compound, method, minimum adsorbate–surface Cl–W distance [Å], longest chlorine-silicon bond length in the adsorbate [Å]
SiCl4 adsorbed on W(110), rev-vdW-DF2, 2.76, 2.07